Calculated properties

tetragonal Co₅S₄Br₂ (P-4m2, no. 115), transition: Néel / r²SCAN+rVV10 fit to orders, Monte Carlo / Néel temperature by the fit to orders 258 K
MnSO4·H2O (C2/c), transition: Néel / r²SCAN+U fit to orders, Monte Carlo / Néel temperature by the fit to orders 15 K; vs lab value: Néel temperature = 16 K (magnetic susceptibility)
orthorhombic perovskite NaNiF₃ / r²SCAN+U fit to orders, Monte Carlo / Néel temperature by the fit to orders 109 K; vs lab value: Néel temperature = 149 K (orthorhombic distorted perovskite)
alpha-MnS / r²SCAN+rVV10 fit to orders, Monte Carlo / Néel temperature by the fit to orders 206 K; vs lab value: Néel temperature = 165 K (f.c.c., weighted mean of several measurement methods)
tetragonal Tl₂MnPdF₆ (P4/mmm, no. 123) / r²SCAN+U fit to orders, Monte Carlo / Néel temperature by the fit to orders 508 K
tetragonal KMnCl₃ (P4/mbm, no. 127) / r²SCAN+U fit to orders, Monte Carlo / Néel temperature by the fit to orders 84 K; vs lab value: KMnCl3 (phase not stated): Néel temperature = 100 K (magnetic resonance)
CoCl2 (I-42d) / r²SCAN+U fit to orders, Monte Carlo / Néel temperature by the fit to orders 57 K; vs lab value: CoCl2 (R-3m): Néel temperature = 24.71 K (ferromagnetic intralayer exchange)
rhombohedral MgNi₂Co₂O₅ (R-3m, no. 166) / r²SCAN+U fit to orders, Monte Carlo / Néel temperature by the fit to orders 258 K
tetragonal TlFeF₄ (P4/mmm, no. 123) / r²SCAN+U fit to orders, Monte Carlo / Néel temperature by the fit to orders 232 K
monoclinic MnFe(BO₃)(CO₃) (P2/c, no. 13), transition: Néel / r²SCAN+U fit to orders, Monte Carlo / Néel temperature by the fit to orders 206 K
rhombohedral VPSe₃ (R-3, no. 148), transition: Néel / r²SCAN+rVV10 fit to orders, Monte Carlo / Néel temperature by the fit to orders 279 K
tetragonal Tl₂NiCoCl₆ (P4/mmm, no. 123), transition: Néel / r²SCAN+U+rVV10 fit to orders, Monte Carlo / Néel temperature by the fit to orders 284 K
trigonal Ni₂SeBr₂ (P-3m1, no. 164), transition: Néel / r²SCAN+rVV10 fit to orders, Monte Carlo / Néel temperature by the fit to orders 416 K
orthorhombic BaCuFeS₃ (C222₁, no. 20), transition: Néel / r²SCAN fit to orders, Monte Carlo / Néel temperature by the fit to orders 357 K
orthorhombic VCl₂ (Pnn2, no. 34), transition: Néel / r²SCAN+U+rVV10 fit to orders, Monte Carlo / Néel temperature by the fit to orders 185 K; vs lab value: VCl2 (P-3m1): Néel temperature = 36 K
orthorhombic RbFe₂F₇ (Pmc2₁, no. 26), transition: Néel / r²SCAN+U fit to orders, Monte Carlo / Néel temperature by the fit to orders 264 K
TlFeF3 (Cmmm) / r²SCAN+U fit to orders, Monte Carlo / Néel temperature by the fit to orders 92 K; vs lab value: TlFeF3 (Pm-3m): Néel temperature = 100 K
Li2MnCrO4 (C2/c), transition: Néel / r²SCAN fit to orders, Monte Carlo / Néel temperature by the fit to orders 157 K
monoclinic FeP₂O₆ (C2/c, no. 15) / r²SCAN+U fit to orders, Monte Carlo / Néel temperature by the fit to orders 11 K
tetragonal BaMnZnP₂ (P4₂/mmc, no. 131), transition: Néel / r²SCAN fit to orders, Monte Carlo / Néel temperature by the fit to orders 636 K
tetragonal Rb₂MnCl₄ (I4/mmm, no. 139) / r²SCAN+U+rVV10 fit to orders, Monte Carlo / Néel temperature by the fit to orders 49 K; vs lab value: Néel temperature = 56 K (tetragonal)
Mn4SiO6 (I-4), transition: Néel / r²SCAN+U fit to orders, Monte Carlo / Néel temperature by the fit to orders 188 K
tetragonal CsCoF₄ (P4/mmm, no. 123) / r²SCAN+U fit to orders, Monte Carlo / Néel temperature by the fit to orders 251 K
rhombohedral AlVMo₂O₆ (R32, no. 155), transition: Néel / r²SCAN+U fit to orders, Monte Carlo / Néel temperature by the fit to orders 882 K
tetragonal CaVHO₂ (P4/mmm, no. 123) / r²SCAN fit to orders, Monte Carlo / Néel temperature by the fit to orders 453 K
rhombohedral BaNi₂(PO₄)₂ (R-3, no. 148), transition: Néel / r²SCAN+U fit to orders, Monte Carlo / Néel temperature by the fit to orders 11 K; vs lab value: Néel temperature = 23.5 K (single crystal, elastic neutron scattering)
orthorhombic CsMnCrTe₂ (Cccm, no. 66), transition: Néel / r²SCAN fit to orders, Monte Carlo / Néel temperature by the fit to orders 537 K
orthorhombic MnO₂ (Pnnm, no. 58), transition: Néel / r²SCAN+U fit to orders, Monte Carlo / Néel temperature by the fit to orders 119 K; vs lab value: MnO2 (β, rutile type, P42/mnm): Néel temperature = 92 K (single crystal, helical magnetic order)
Cs3Ni2I7 (I4/mmm), transition: Néel / r²SCAN+U fit to orders, Monte Carlo / Néel temperature by the fit to orders 213 K
tetragonal SrMnCl₄ (I4₁/a, no. 88) / r²SCAN+U+rVV10 fit to orders, Monte Carlo / Néel temperature by the fit to orders 7 K
Fe2OCl4 (Cmc21), transition: Néel / r²SCAN+U+rVV10 fit to orders, Monte Carlo / Néel temperature by the fit to orders 34 K
cubic NeFe₂F₆ (Fm-3m, no. 225) / r²SCAN+U fit to orders, Monte Carlo / Néel temperature by the fit to orders 457 K